Simulation summary

Calculations on a Rh dopant on a Mo site (Rh(Mo)) in orthorhombic molybdenum mononitride (Pnma, No. 62) with PBEsol on r2SCAN geometries (remark: not checked against measurements; the perfect host can distort, which makes this less sure) yield a heat of solution of rhodium (references: bulk Rh and bulk Mo) of 2.38 eV.
With optB86b-vdW on r2SCAN geometries, we obtain for a Ga dopant on a N site (Ga(N)) in hexagonal tantalum nitride (P6̄m2, No. 187) (remark: not checked against measurements; may not be converged with the cell's size) an E_sol(Ga) vs. bulk Ga and N₂ of 8.41 eV.
With r2SCAN+rVV10 on rescaled r2SCAN geometries, we obtain for nitrogen trapped by the silicon vacancy in cubic nickel disilicide (Fm3̄m, No. 225) (N neighboring 3 Si and 1 Ni, vacancy creation included, reference states: N₂(g) for added N, elemental silicon for removed Si) (remark: not checked against measurements) a solution energy E_sol excluding zero-point energy of 1.56 eV and an impurity solution energy after r2SCAN zero-point correction of 1.60 eV.
Calculations on the Pd interstitial (Pdᵢ) in hexagonal Ta₅N₆ (P6₃/mcm, No. 193) with RPBE on r2SCAN geometries (remark: not checked against measurements) yield a dissolution energy of Pd, referenced to bulk Pd of 4.19 eV.
With r2SCAN+rVV10, we obtain for one triplet O2 molecule in amorphous MgAl₂O₄ network (most stable site in a single supercell, center 2.6 Å from the nearest unperturbed host atom, shortest guest–host distance d(O–Mg) = 2.45 Å) (remark: not checked against measurements; a learned potential made the glass; the search can miss sites where the gas takes an electron or reacts) an E_sol (vs. free gas, < 0 if bound) of 0.34 eV and a zero-point vibrational energy (ZPVE) correction to the solution energy of 0.04 eV.
Calculations on interstitial Sb in CoSi2 (Fm-3m) with RPBE on r2SCAN geometries (remark: not checked against measurements; a lower, disordered structure isn't counted; it pushes an atom of Co off its site) yield a dissolution energy of Sb, referenced to bulk Sb of 3.56 eV.
Calculations on a Fe dopant on a Si site (Fe(Si)) in orthorhombic rhodium silicide (Pnma, No. 62) with RPBE on r2SCAN geometries (remark: not checked against measurements) yield a heat of solution of iron (references: bulk Fe and bulk Si) of 2.57 eV.
With r2SCAN on r2SCAN+rVV10 geometries, we obtain for one Ar atom in amorphous HfAl2O5 (at one cell's lowest site, centred 2.27 Å from the nearest atom of the undisturbed glass, closest contact Ar to O 2.67 Å) (remark: not checked against measurements; a learned potential made the glass) an E_sol (vs. free gas, < 0 if bound) of 1.38 eV.
Calculations on an extra Y atom in amorphous Ta2O5 (charge +3, Fermi level at mid-gap, mean over cells' lowest sites) with r2SCAN+rVV10 on r2SCAN geometries (remark: not checked against measurements; a learned potential made the glass) yield an E_sol (ref. bulk Y) of -7.68 eV and a dissolution energy with respect to a free Y atom of -12.02 eV.
Calculations on one N2 molecule in amorphous Zr2Al2O7 (at one cell's lowest site, centred 1.81 Å from the nearest atom of the undisturbed glass, closest contact N to O 2.40 Å) with r2SCAN+rVV10 (remark: not checked against measurements; a learned potential made the glass; bonds of the glass change; for the intact gas, which may also react with the glass) yield an E_sol (vs. free gas, < 0 if bound) of 0.92 eV and a zero-point vibrational energy (ZPVE) correction to the solution energy of 0.07 eV.
Calculations on interstitial Os in ZrSi2 (Cmcm) with RPBE on r2SCAN geometries (remark: not checked against measurements) yield a dissolution energy of Os, referenced to bulk Os of -0.21 eV.
With PBEsol on r2SCAN geometries, we obtain for Sn_i in amorphous Si₂N₂O (q = +1, midgap Fermi level, mean over the most stable site in each supercell) (remark: not checked against measurements; a learned potential made the glass; the guest binds to a flaw of the glass in some cells; this method may prefer other sites) an E_sol (ref. bulk Sn) of 2.49 eV and a dissolution energy with respect to a free Sn atom of -1.08 eV.
Calculations on a Sc dopant on a Si site (Sc(Si)) in orthorhombic titanium disilicide (Cmcm, No. 63) (most favorable crystallographically distinct site) with optB86b-vdW on r2SCAN geometries (remark: not checked against measurements) yield a heat of solution of scandium (references: bulk Sc and bulk Si) of 0.57 eV.
With RPBE on r2SCAN geometries, we obtain for a Ni dopant on a Hf site (Ni(Hf)) in cubic hafnium carbide (Fm3̄m, No. 225) (Δμ_i ≤ 0 and vacancy E_f ≥ 0 as the only bounds on the rich limits, no limits from other compounds) (remark: not checked against measurements) a Ni impurity formation energy in the Hf-rich limit, referenced to bulk Ni of 4.85 eV and a Ni impurity formation energy in the C-rich limit, referenced to bulk Ni of 3.73 eV.
With r2SCAN, we obtain for Zr on Ni's site in Ni2Al3 (P-3m1) (remark: not checked against measurements) a heat of solution of zirconium (references: bulk Zr and bulk Ni) of 2.78 eV.
Calculations on a Ge dopant on a Si site (Ge(Si)) in orthorhombic dinickel silicide (Pnma, No. 62) with r2SCAN (remark: not checked against measurements) yield a heat of solution of germanium (references: bulk Ge and bulk Si) of 0.87 eV.
Calculations on the Zn interstitial (Znᵢ) in cubic ruthenium monosilicide (Pm3̄m, No. 221) with PBEsol on r2SCAN geometries (remark: not checked against measurements; it pushes an atom of Si off its site) yield a dissolution energy of Zn, referenced to bulk Zn of 6.67 eV.
Calculations on oxygen trapped by the nitrogen vacancy in hexagonal niobium nitride (P6̄m2, No. 187) (O neighbouring 6 Nb and 2 N, vacancy creation included, O from H₂O precursor giving off H₂, N removed to its elemental phase) with r2SCAN+rVV10 on rescaled r2SCAN geometries (remark: not checked against measurements) yield a solution energy E_sol excluding zero-point energy of 1.13 eV and an impurity solution energy after r2SCAN zero-point correction of 0.91 eV.
Calculations on a Be dopant on a N site (Be(N)) in trigonal ditantalum nitride (P3̄1m, No. 162) (most favorable crystallographically distinct site) with r2SCAN (remark: not checked against measurements) yield an E_sol(Be) vs. bulk Be and N₂ of 3.88 eV.
With RPBE on r2SCAN geometries, we obtain for a Ru dopant on a Si site (Ru(Si)) in cubic trimolybdenum silicide (Pm3̄n, No. 223) (Δμ_i ≤ 0 and vacancy E_f ≥ 0 as the only bounds on the rich limits, no limits from other compounds) (remark: not checked against measurements) a Ru impurity formation energy in the Mo-rich limit, referenced to bulk Ru of 0.45 eV and a Ru impurity formation energy in the Si-rich limit, referenced to bulk Ru of 1.67 eV.
Calculations on a Mn dopant on an Al site (Mn(Al)) in cubic purple plague (Fm3̄m, No. 225) (Δμ_i ≤ 0 and vacancy E_f ≥ 0 as the only bounds on the rich limits, no limits from other compounds) with RPBE on r2SCAN geometries (remark: not checked against measurements) yield a Mn impurity formation energy in the Au-rich limit, referenced to bulk Mn of 0.21 eV and a Mn impurity formation energy in the Al-rich limit, referenced to bulk Mn of 0.84 eV.
With r2SCAN, we obtain for a Be dopant on a Si site (Be(Si)) in tetragonal tungsten disilicide (I4/mmm, No. 139) (Δμ_i ≤ 0 and vacancy E_f ≥ 0 as the only bounds on the rich limits, no limits from other compounds) (remark: not checked against measurements; may not be converged with the cell's size) a Be impurity formation energy in the W-rich limit, referenced to bulk Be of -0.28 eV and a Be impurity formation energy in the Si-rich limit, referenced to bulk Be of 0.18 eV.
With r2SCAN, we obtain for Ru_i in amorphous TeO₂ (q = +3, midgap Fermi level, mean over the most stable site in each supercell) (remark: not checked against measurements; a learned potential made the glass) an E_sol (ref. bulk Ru) of 1.56 eV and a dissolution energy with respect to a free Ru atom of -4.71 eV.
With r2SCAN, we obtain for an Ir dopant on a Ta site (Ir(Ta)) in cubic tantalum carbide (Fm3̄m, No. 225) (Δμ_i ≤ 0 and vacancy E_f ≥ 0 as the only bounds on the rich limits, no limits from other compounds) (remark: not checked against measurements) an Ir impurity formation energy in the Ta-rich limit, referenced to bulk Ir of 3.49 eV and an Ir impurity formation energy in the C-rich limit, referenced to bulk Ir of 2.86 eV.